* K2ZnBr4 (P21/m): r2SCAN+rVV10 mass density 3.44 g/cm3, cohesive energy 2.95 eV per atom
* Rh6Hg2B (P-3m1): DFT-r2SCAN mass density 13.15 g/cm3, E_hull (compound itself excluded from the hull) 111 meV atom⁻¹, cohesive energy 4.43 eV per atom, total DOS at the Fermi energy 0.86 per eV per atom
* Ca₃GaAs₃ (Pnma): r2SCAN+rVV10 mass density 4.06 g/cm3, E_hull (compound itself excluded from the hull) -21 meV atom⁻¹, cohesive energy 3.90 eV per atom [lab value: density 4.02 g/cm³ (orthorhombic, calculated from X-ray cell)]
* Ag2BaSnSe4 (I222): DFT-r2SCAN mass density 5.71 g/cm3, E_hull (compound itself excluded from the hull) -33 meV atom⁻¹, cohesive energy 3.52 eV per atom [lab value: density 5.941 g/cm³ (orthorhombic, X-ray density)]
* colquiriite LiCaAlF₆: DFT-PBE mass density 2.87 g/cm3, E_hull (compound itself excluded from the hull) -19 meV atom⁻¹, cohesive energy 5.11 eV per atom [lab value: density 2.99 g/cm³ (trigonal, 300 K)]
* BaPdSe₂ (I4̄2d): DFT-PBE mass density 6.33 g/cm3, E_hull (compound itself excluded from the hull) 132 meV atom⁻¹, cohesive energy 3.79 eV per atom, total DOS at the Fermi energy 0.12 per eV per atom
* Ca₅Mn₂O₇ (Immm): r2SCAN+U mass density 3.87 g/cm3, E_hull (compound itself excluded from the hull) 17 meV atom⁻¹
* Er₃NiPd₂Sn₃ (P6̄2m): DFT-PBE mass density 9.96 g/cm3, E_hull (compound itself excluded from the hull) -23 meV atom⁻¹, total DOS at the Fermi energy 0.37 per eV per atom
* Na3CuO2 (Ibam), no spin: DFT-PBE mass density 3.22 g/cm3, cohesive energy 3.27 eV per atom
* LuZrIrZn (P4/nmm): DFT-r2SCAN mass density 11.41 g/cm3, cohesive energy 5.34 eV per atom, total DOS at the Fermi energy 0.414 per eV per atom
* simple cubic P: DFT-PBE mass density 3.51 g/cm3, E_hull (compound itself excluded from the hull) 127 meV atom⁻¹ [lab value: P (phase not stated): density 1.83 g/cm³ (293 K)]
* NaOH·4H2O (Amm2): r2SCAN+rVV10 mass density 1.42 g/cm3, E_hull (compound itself excluded from the hull) 55 meV atom⁻¹, cohesive energy 3.54 eV per atom
* CuV₂O₆ (Pm): r2SCAN+U mass density 4.30 g/cm3, E_hull (compound itself excluded from the hull) 80 meV atom⁻¹
* serrabrancaite (MnPO₄·H₂O): r2SCAN+U+rVV10 mass density 3.19 g/cm3, E_hull (compound itself excluded from the hull) -36 meV atom⁻¹
* Eu₃Ga₅ (Cmcm): DFT-PBE mass density 7.07 g/cm3, E_hull (compound itself excluded from the hull) -10 meV atom⁻¹, cohesive energy 2.93 eV per atom, total DOS at the Fermi energy 0.71 per eV per atom
* Cs3AuSn4 (R3m): DFT-r2SCAN mass density 4.55 g/cm3, E_hull (compound itself excluded from the hull) 127 meV atom⁻¹, cohesive energy 2.61 eV per atom
* Cs₂SnAs₂ (Ibam): r2SCAN+rVV10 mass density 4.52 g/cm3, E_hull (compound itself excluded from the hull) -42 meV atom⁻¹, cohesive energy 2.83 eV per atom
* Ga₃AlN₄ (Pm): DFT-r2SCAN mass density 5.45 g/cm3, E_hull (compound itself excluded from the hull) 4 meV atom⁻¹, cohesive energy 4.80 eV per atom
* Na2NiFe2O5 (P2/m): r2SCAN+U mass density 4.76 g/cm3, E_hull (compound itself excluded from the hull) 13 meV atom⁻¹
* EuCoC2 (Amm2): DFT-r2SCAN mass density 7.48 g/cm3, E_hull (compound itself excluded from the hull) 5 meV atom⁻¹, cohesive energy 5.71 eV per atom, total DOS at the Fermi energy 0.31 per eV per atom
* CsFe3O6 (P312): r2SCAN+U mass density 4.10 g/cm3, E_hull (compound itself excluded from the hull) 100 meV atom⁻¹
* Li₆VCl₈ (Fm3̄m): DFT-r2SCAN mass density 2.32 g/cm3, E_hull (compound itself excluded from the hull) -1 meV atom⁻¹, cohesive energy 3.64 eV per atom [lab value: density 2.28 g/cm³ (powder)]
* CsNaLa₂O₄ (P1̄): r2SCAN+rVV10 mass density 5.42 g/cm3, E_hull (compound itself excluded from the hull) 96 meV atom⁻¹, cohesive energy 5.52 eV per atom
* Ca2PbCl6 (P-62m): r2SCAN+rVV10 mass density 3.94 g/cm3, E_hull (compound itself excluded from the hull) 55 meV atom⁻¹, cohesive energy 4.02 eV per atom